1. clean (0001) surface of ruthenium, reaction [C2H5O]* + Hf(MeCp)2Me(OMe) → Me* + [C2H5O]Hf(MeCp)2(OMe) (Hf(MeCp)2Me(OMe) = methoxo(methyl)bis(methylcyclopentadienyl)hafnium) at a full inhibitor layer of ethanol (bound by EtOH → C2H5O* + ½ H2; 5.7 per nm²), A = 1.57 nm² per cell: optB88-vdW//r2SCAN+rVV10 (remark: not checked against measurements; the separated products may be too high) reaction energy from the separated reactants to the separated products -0.01 eV
2. a-SiO2 with 4.1 surface OH sites per nm², band of the Si-O stretch of OH bonded to Si (mixed with the motion of the slab's own bonds; the higher in wavenumber of 2 such; 2 modes per cell) at the reacting site after the step O-H* + SiMe3(NMe2) → O-SiMe2(NMe2)* + CH4, in-plane cell area of 1.5 nm²: r2SCAN+rVV10 (remark: one small patch, and a learned potential made the glass; the product may have lower forms) ⟨d⟩ of the stretching bonds 1.604 Å
3. gas-phase reaction Mo(SiMe3)F5 → MoF5 + SiMe3: ωB97M(2)//PBE0-D3(BJ) (remark: not checked against measurements) bond dissociation energy at 298 K (as an enthalpy) 151.5 kJ/mol
4. zinc on the hafnium site near the interface of a-HfO2 on a-InGaZn4O7, 4.7 Å into the amorphous HfO2 from interface 1, at a site bonded to 7 O, Fermi level at the VBM of amorphous InGaZn4O7, against hcp Zn and hcp Hf: HSE06 (remark: one site in one model; its depth differs with its charge; a hybrid's energy for a metal is a doubtful reference; not checked against measurements) formation energy, charge state -2 11.90 eV
5. molybdenum monophosphide (P-6m2), freestanding 1.75-nm-thick (0001)-oriented thin film, thickness 11 atomic layers, two Mo-terminated surfaces, plus an ordered top-side F adlayer, areal density 5.5 at./nm², T = 300 K, I ∥ [11-20]: PBEsol + non-self-consistent spin-orbit coupling on rescaled r2SCAN geometries (remark: not checked against measurements) Sharvin conductance per unit width with E_F shifted by -0.2 eV 13.5 G₀/nm, Sharvin conductance per unit width with E_F shifted by -0.1 eV 12.0 G₀/nm, Sharvin conductance per unit width with E_F shifted by +0.1 eV 12.7 G₀/nm, Sharvin conductance per unit width with E_F shifted by +0.2 eV 12.4 G₀/nm
6. amorphous InGaZnO_x (In/Ga/Zn molar ratio 2/2/1), O atom (bonded to 3 In and 1 Zn; 2.64 Å from the defect) at interstitial H (charge -1; as H on metal; nearest metals In at 1.8 Å, In at 2.0 Å, Ga at 2.8 Å, In at 3.1 Å and Zn at 3.2 Å): r2SCAN (remark: not checked against measurements; a learned potential made the glass; usually not the lowest form at this charge; without the cell's charged background, about 0.2 eV higher per unit of positive charge; with the core hole its sign may differ) initial-state O 1s binding energy relative to the average for oxygen in the defect-free film -0.25 eV, O 1s binding energy shift without final-state effects, relative to the same atom in the absence of the defect 0.18 eV
7. hydroxylated monoclinic HfO2(-111), with 2.3 terminal OH and 2.3 bridging OH per nm², adsorbed product of the step O-H* + O-Hf(NEtMe)3* → (O)2Hf(NEtMe)2* + HNEtMe (earlier: Hf(NEtMe)4 binds at O-H and loses NEtMe as HNEtMe), coverage 0.76 per nm²: r2SCAN on r2SCAN+rVV10 geometries (remark: the product may have lower forms) vacuum-level shift upon adsorption (vs. the adsorbate-free surface) -0.38 eV
8. aqueous cleavage of the Si-C bond of Si(OH)3-CH2NH2 (a cluster model of a low-k film, as made or after a plasma) by acid hydrolysis with H3O⁺, associative attack at 1 molar etchant, with 3 more water molecules included explicitly: ωB97M-V/SMD//B3LYP-D4 (remark: this method missed its lab check; the change with temperature is unreliable) activation free energy at 80 °C (largest rise from the reactants or any earlier minimum) 160.9 kJ/mol, common logarithm of the transition-state theory (TST) rate per bond per second in 1 molar etchant at 80 °C -10.9, activation free energy at 160 °C (largest rise from the reactants or any earlier minimum) 162.9 kJ/mol, common logarithm of the transition-state theory (TST) rate per bond per second in 1 molar etchant at 160 °C -6.7
9. ZrO2:Ge (Pca2₁, Ge on 6.25% of cation sites), uniform switching through the tetragonal structure, (111) film, ε_biax = -1%, one quasirandom Zr30Ge2O64 cell: r2SCAN+rVV10 (remark: not checked against measurements) energy of the polarization-reversed state with respect to the starting state, for a fixed dopant arrangement 4.3 meV per formula unit, ½ΔP on switching, c-axis component 45.4 μC/cm2, out-of-plane spontaneous polarization 26.9 μC/cm2
10. gas-phase ligand exchange Rh(C2H4)2(acac) + AlH3 → RhH(C2H4)2 + AlH2(acac), acac: acetylacetonate: ωB97M-V//ωB97X-D3(BJ) (remark: not checked against measurements) enthalpy of reaction at 298 K -124.3 kJ/mol, reaction Gibbs energy Δ_rG at 100 °C and 1 bar -139.5 kJ/mol, reaction Gibbs energy Δ_rG at 200 °C and 1 bar -143.8 kJ/mol, reaction Gibbs energy Δ_rG at 300 °C and 1 bar -148.2 kJ/mol, reaction Gibbs energy Δ_rG at 400 °C and 1 bar -152.6 kJ/mol
11. indium monophosphide (F-43m), substitutional N on the P site at the (111) intrinsic stacking fault, q = 0, with respect to the same defect in the bulk: PBEsol on rescaled r2SCAN geometries (VASP) (remark: not checked against measurements) site energy at 0.4 Å from the fault center toward the anion face (hexagonal stacking) -0.001 eV, segregation energy in a hexagonally stacked layer 3.0 Å from the fault centre towards the cation face -0.009 eV
12. isolated neutral Y–Mo atom pair, unrestricted formalism, lowest electronic state obtained: scalar-relativistic r2SCAN ⟨S**2⟩ at r = 1.3 Å 0.75, ⟨S**2⟩ at r = 1.4 Å 0.75, ⟨S**2⟩ at r = 1.5 Å 0.75, ⟨S**2⟩ at r = 1.6 Å 0.75, ⟨S**2⟩ at r = 1.8 Å 3.78, ⟨S**2⟩ at r = 2 Å 3.87